Calculated properties

formula	symmetry	system	theory	result
BaPaOF5	C2	-	r2SCAN meta-GGA	volume 15.2 Å³ per atom
hexagonal ZrPtAl	#190	-	r2SCAN meta-GGA	volume 17.7 Å³ per atom
rhombohedral NaLa$_{3}$CdO$_{6}$	#167	compare: mixture	RPBE against the same mixture	energy in RPBE above the mixture of its competing phases 67 meV per atom
tetragonal Na$_{2}$MgSnGe$_{4}$	#122	-	r2SCAN meta-GGA	net magnetic moment 0.00 μB per atom
Ag3MnO4	P-43n	-	GGA-PBE	net magnetic moment 0.00 μB per atom
orthorhombic cesium selenide	#61	-	r2SCAN meta-GGA	net magnetic moment 0.00 μB per atom
hexagonal CsKPa$_{2}$Se$_{6}$	#187	-	r2SCAN+rVV10	net magnetic moment 0.00 μB per atom
orthorhombic LiCoSeS	#24	-	r2SCAN meta-GGA	formation energy -0.66 eV per atom
AlThF7	P21	-	r2SCAN meta-GGA	net magnetic moment 0.00 μB per atom
monoclinic Eu$_{2}$Pt$_{2}$In	#15	-	r2SCAN meta-GGA	largest atomic moment 6.78 μB; magnetisation 1.37 T; size of the spin polarisation at Fermi level 53 %; lead of parallel spins over the best other order 12 meV per magnetic atom
trigonal LiBiS$_{2}$	#156	-	GGA-PBE	formation energy -0.76 eV per atom
ThTc2Ru2B4	P42	-	r2SCAN meta-GGA	density 9.74 g/cm³; energy above competing phases 48 meV/atom; cohesive energy 6.70 eV/atom; states at Fermi level 0.74 per eV per atom